monoclinic ZrO<sub>2</sub>, hydrogen at the oxygen position (HO), on the 4e site with 3 Zr + 1 O neighbours at a mean 2.21 Å
functional: DD-RSH-CAM
nearest-neighbour H–Zr distance, charge state +1: 2.13 angstrom
H off-site displacement, q = +1: 0.06 angstrom
nearest-neighbour H–Zr distance, charge state 0: 2.12 angstrom
H off-site displacement, q = 0: 0.07 angstrom
nearest-neighbour H–Zr distance, charge state -1: 2.06 angstrom
H off-site displacement, q = -1: 0.32 angstrom